First-principles data

YScC (P2/m) by DFT (r2SCAN) => ρ 3.946 g/cm³, ⟨dNN⟩ 2.347 Å, mean bond length at the Y site for 3-fold coordination 2.465 Å, mean bond length at the Sc site for 3-fold coordination 2.307 Å
AgNiRu2 (#99) by DFT (r2SCAN) => ρ 11.13 g/cm³, ⟨dNN⟩ 2.603 Å, a-axis lattice constant 2.701 Å, length of lattice vector c 7.538 Å, average distance from the Ag site to its 12 nearest neighbors 2.767 Å
Gd2Ni2GeSi (P-6m2) by DFT (PBEsol) => ρ 8.147 g/cm³, ⟨dNN⟩ 2.563 Å, a-axis lattice constant 4.053 Å, length of lattice vector c 7.632 Å, average distance from the Gd site to its 12 nearest neighbors 3.019 Å
NbO4Sb (#36) by hybrid DFT (HSE06) => ρ 5.526 g/cm³, ⟨dNN⟩ 1.938 Å, a-axis lattice constant 3.912 Å, lattice parameter b 14.70 Å, length of lattice vector c 5.823 Å, mean bond length at the Sb site for 7-fold coordination 2.521 Å [measured: NbO4Sb (stibiocolumbite, Pna21): density 5.68 g/cm³]
F6PdSr (#225) by hybrid DFT (HSE06) => ρ 3.209 g/cm³, ⟨dNN⟩ 1.962 Å, a-axis lattice constant 8.607 Å, average distance from the Sr site to its 6 nearest neighbors 2.405 Å
ordered In0.5Al0.25Ga0.25S (#5) by DFT (PBEsol) => ρ 3.657 g/cm³, ⟨dNN⟩ 2.435 Å, a-axis lattice constant 10.72 Å, lattice parameter b 5.864 Å, length of lattice vector c 7.071 Å, ∠(a, c) of the conventional cell 111.8 deg
AsBaO6SrY (#216) by DFT (r2SCAN) => ρ 6.013 g/cm³, ⟨dNN⟩ 2.090 Å, a-axis lattice constant 8.121 Å, average distance from the Y site to its 6 nearest neighbors 2.212 Å
Zr2NbRuN4 (Pmm2) by DFT (r2SCAN) => ρ 7.713 g/cm³, ⟨dNN⟩ 2.174 Å, a-axis lattice constant 3.087 Å, lattice parameter b 5.441 Å, length of lattice vector c 5.543 Å, average distance from the Ru site to its 6 nearest neighbors 2.323 Å